HSE03 run on CdTiCl6, 2D form finished: VBM depth below vacuum = 8.58 eV
PBE+D3(BJ) run on 4H-gallium(II) selenide, 2D form, 1-layer slab finished: CBM depth below vacuum = 3.80 eV [observed: GaSe (phase not stated): electron affinity 3.35 eV]
hybrid DFT (HSE06) run on monoclinic Sn2SSe3 (P2/m) finished: calculated maximum gap around the Fermi energy = 1.327 eV, calculated gap between the highest occupied and lowest unoccupied levels = 1.327 eV
DFT (LDA) run on orthorhombic Pb3ZrTi2O9 (Pmm2) finished: cell parameter a = 3.938 angstrom, b-axis lattice constant = 11.72 angstrom, lattice parameter c = 4.188 angstrom
PET-OMAD-S (machine-learned potential) run on rhombohedral NbSSe (R3m) (remark: doubtful: it includes the strain energy of another functional's geometry) finished: formation energy per atom = -1.01 eV per atom
PBE0 run on rhombohedral MgPbSn2O6 (R3), N_O defect (3-fold site), 1/18 substitution finished: calculated gap between the highest occupied and lowest unoccupied levels = 1.900 eV, total magnetic moment per cell = 1 μ_B, maximum spin magnetic moment on a single atom = 0.337 μ_B
optB86b-vdW run on tetragonal SrAuSi3 (I4mm), Pd_Au defect, +0.75% biaxial strain in the (001) plane (indexed on the ordered cell), 1 in 9 (remark: doubtful: it includes the strain energy of another functional's geometry) finished: substitution energy = -0.79 eV
PET-OMAD-S+D3(BJ) (machine-learned potential) run on monoclinic BiSb3Se3Te3 (Cm), 2D form, layer count 2 finished: cleaving energy = 0.72 J/m^2
DFT-PBEsol run on MoSi2-type FeAl2(100) surface (I4/mmm), film thickness 7.4 Å (remark: doubtful) finished: vacuum work function = 4.26 eV
BLYP run on orthorhombic MgInAl2Si2 (Pmn21) finished: N(E) within ~0.4 eV of EF = 0.328 states/eV per atom
DFT (r2SCAN) run on orthorhombic PdNiGaAs(010) surface (Pmn21), film thickness 5.6 Å (remark: doubtful) finished: N(E) within ~0.2 eV of EF = 0.422 states/eV per atom
DFT-PBEsol run on orthorhombic cadmium orthostannate, neutral v_O defect (4-fold site), 28 atoms per supercell, pure elements as reference finished: formation enthalpy = 3.78 eV
MACE-MPA-0+D3(BJ) (machine-learned potential) run on orthorhombic MgSn3O4 (Amm2) (remark: without LO-TO splitting) finished: highest phonon wavenumber at q = 0 (without LO–TO splitting) = 538 cm^-1
PBE+D3(BJ) run on TiVS4 (P2/m) finished: average spacing between neighboring layers = 5.538 angstrom
LDA+SOC run on trigonal HfSTe (P3m1), 2D form, 1-layer slab finished: N(E) within ~0.2 eV of EF = 0.241 states/eV per atom
LAK run on LuH2 (I4/mmm), neutral H vacancy, under -2% of biaxial strain in the (001) plane, 24-atom cell, H-rich (remark: doubtful: it includes the strain energy of another functional's geometry) finished: formation enthalpy = 1.38 eV